{"compound": "trinickel silicide", "space_group": "Pm-3m", "system": "+2% biaxial strain parallel to (001)", "method": "DFT-r2SCAN", "softest optical mode frequency at q = 0 (negative if unstable) [1/cm]": 193.1}
{"compound": "CoNiCu2", "space_group": "P3m1", "method": "PET-OMat-S (machine-learned potential)", "bulk modulus B [GPa]": 167}
{"compound": "scandium indium gallium nitride Sc2InGaN4", "space_group": "P3m1", "system": "P3m1 site ordering, fraction of unlike pairs = 10%", "method": "PET-OMat-S (machine-learned potential)", "energy relative to the P3m1 ordering with 40% unlike pairs [meV/atom]": -6.768}
{"compound": "As4P3Br3", "system": "sheet", "method": "DFT-PBEsol", "calculated Eg (direct) [eV]": 0.893}